Computed values

Crystal	Symmetry	System	Functional	Remark	Result
rearranged form of amorphous InGaZnO4 with OH, then modified (OH replaced by Cl: 6.9 per nm²)	-	recoil ejection of ZnCl from the surface, kick along the outward normal to the group ZnCl as a whole with ligands that it shared with its neighbours, which has 3 Zn-O, 1 Zn-Cl and 2 Cl-Zn bonds to the surface and whose Zn lies 1.70 Å below the highest atom, 1.16 nm² cell at 0 K, one trajectory after a recoil of 13.2 eV	r2SCAN molecular dynamics	a learned potential made the glass	displacement of the most displaced slab atom as the departing ZnCl clears the surface 1.47 Å
reactant complex (RC) for the ligand-exchange reaction GaH(C2H5)2 + AlH3 → GaH2(C2H5) + AlH2(C2H5) in the gas phase	-	singlet	PBE0-D3(BJ)//ωB97X-D3(BJ)	not checked against measurements	relative enthalpy at 298 K (vs. separated reactants) -137.6 kJ/mol
rhodium monosilicide (RhSi)	Pnma	Re hopping between interstitial positions, axes b < a < c	optB86b-vdW on r2SCAN geometries	not checked against measurements	activation energy for migration in the [010] direction 1.42 eV; barrier to migration parallel to the (001) plane 2.31 eV; Em (3D) 2.45 eV; transition-state solution energy of Re, highest saddle, vs. elemental bulk Re 5.28 eV; relative energy of the true interstitial configuration, referenced to the most stable configuration with the atom on a host site 0.39 eV; interstitial migration energy Em along a path that never takes a substitutional site 1.03 eV
Ag adatom on bare TaC(100)	-	-	RPBE	the same calculation in r2SCAN+rVV10 missed its lab check on metal adatoms	energy change on adsorbing an isolated atom on the surface (negative if bound) -1.157 eV
bare C54-TiSi2(001)	-	surface Ti atom (bonded to 8 Si, and to Cl and Mo of the adsorbate; 0.1 Å above the adsorbate-free surface's top heavy atom) beside reacted MoOCl4 (split into Cl2Mo (on Si and Ti), O (on Si and Ti) and 2 × Cl (on Ti)), coverage 0.64 per nm²	r2SCAN+rVV10	the thin slab distorts; the surface is metastable, as it has a lower form; other products may be lower	smallest bond length d(Ti–Si) 2.61 Å; largest bond length d(Ti–Si) 2.90 Å; interatomic distance of the Ti-Cl bond (substrate to adsorbate) 2.46 Å; interatomic distance of the Ti-Mo bond (substrate to adsorbate) 3.05 Å
BAs (space group F-43m) doped with C to 2.3×10²¹ cm⁻³ (6.25% substitution of B)	-	periodic array of neutral dopants, at the undoped r2SCAN lattice, no spin-orbit coupling	HSE06 on r2SCAN geometries	not checked against measurements	Fermi level relative to the conduction band minimum of the undoped host at the same electron concentration with a jellium background 0.459 eV
non-crystalline Ga-Zn oxide of metal composition Ga:Zn = 1:1	-	Ga atom (with a share of the trapped electrons; neighbours O at 1.82, 1.87 and 1.99 Å; nearest metal Zn at 2.62 Å; 1.5 Å from the defect) at an O vacancy with one H 2.2 Å away (charge -1; as H on metal; the missing O was bonded to 1 Ga and 3 Zn; the metals nearest to the vacant site are Ga at 1.5 Å, Zn at 1.7 Å, Zn at 1.8 Å, Zn at 2.0 Å and Ga at 3.3 Å)	LAK on r2SCAN geometries	such values missed their lab check; a learned potential made the glass; metals trap two of the electrons	C_Q(⁷¹Ga) 26.3 MHz; asymmetry ηQ of the quadrupole coupling tensor 0.34
wurtzite aluminium nitride	P63mc	Mg–B complex (Mg_Al–B_Al), charge +1, spin 1, about Cs symmetry, nucleus: Al with 4 N at 1.87 to 1.91 Å, 5.88 Å from the atom with the most spin, mean of 2 alike	hybrid DFT (HSE06)	the isotropic part lacks core polarization	a_iso(²⁷Al) -12.7 MHz; b(²⁷Al) = (A∥ − A_iso)/2 0.48 MHz
[Cr(C2H3N3)2(H2O)4]³⁺(aq)	-	octahedral, quartet, ligand bound by 2 ring N, protonated at ring N ×2; ligand, in any protonation state: 1,2,4-triazole	ωB97M-V/SMD//B3LYP-D4 with 12 explicit outer waters	-	combined IAO charge of all outer-sphere H2O molecules 0.75 e
cubic indium monophosphide	F-43m	P–P complex (P_In–P_In), charge -1, spin 1/2, about C1 symmetry, nucleus: In with 4 P at 2.55 to 2.58 Å, 4.41 Å from the atom with the most spin	r2SCAN on HSE06 geometries	this charge is never the stable one	integrated spin magnetization in the atom's Voronoi volume 0.025 electrons
Ge dangling bond with three Ge back-bonds in the presence of added NH2, near the Al2O3/Ge(001) interface	-	0.5 Å into the Ge from interface 2, the lower (001) face of Ge against Al2O3	hybrid DFT (HSE06)	one site in one model; the site was built around H, so may be tight; a lower structure may be missing; its depth differs with its charge; not checked against measurements	ΔE_pass vs. N2 and H2 molecules, Fermi level at the Ge midgap (exothermic < 0) -0.97 eV; passivation reaction energy ΔEr (products minus reactants, NH3 source, 1/2 H2 by-product, EF at mid-gap of Ge) 0.14 eV
elemental tantalum (Ta)	Im-3m	substrate-free layer, 2.96 nm thick, parallel to the (111) plane, 31 atomic layers, 300 K, current along [1-21]	RPBE on rescaled r2SCAN geometries	not checked against measurements; functionals differ widely on its moments	Sharvin conductance per unit width with EF shifted by -0.2 eV 35.4 G₀/nm; Sharvin conductance per unit width with EF shifted by -0.1 eV 31.7 G₀/nm; Sharvin conductance per unit width with EF shifted by +0.1 eV 29.1 G₀/nm; Sharvin conductance per unit width with EF shifted by +0.2 eV 26.1 G₀/nm
silicon carbodiimide nitride (Si2CN4)	Aea2	vanadium-for-C substitution	DD-RSH-CAM	less sure for a partly filled d or f shell; this method missed its lab check	(1+/0) charge transition level above the VBM 2.31 eV; (1+/0) charge transition level below the CBM 5.14 eV
SiCl4* → SiCl3* + Cl* reaction on Ni-precovered (22.9 Ni/nm²), Ni-terminated δ-Ni2Si(100) with axes b < a < c	-	1.05 nm² cell	optB88-vdW//rev-vdW-DF2	the same calculation in rev-vdW-DF2 missed its lab check on clean surfaces' barriers; the saddle is mainly another motion than the bond's breaking; the clean surface's value is doubtful; further bonds break past the saddle	coverage-induced shift of the transition-state energy from its clean-surface value, both relative to the gas phase -0.34 eV
AlF3 + SiCl(CH3)3 → AlClF2 + SiF(CH3)3 ligand-exchange transition state in the gas phase	-	singlet path	ωB97X-D3(BJ)	-	absolute frequency of the imaginary mode 181 1/cm; overall charge on the first reactant's atoms by Hirshfeld (stockholder) partitioning -0.21 e
one Cl atom replacing one O atom in amorphous In-Ga-Zn oxide (In:Ga:Zn atomic ratio 1:2:1)	-	mean over sites	HSE06 (relaxed in HSE06)	a learned potential made the glass; not checked against measurements; the sites that gave a value needn't be typical	Fermi level, counted upwards from the conduction band minimum, at which the ion takes two electrons and parts into a neutral O vacancy and a distant ion (charge +1) 0.42 eV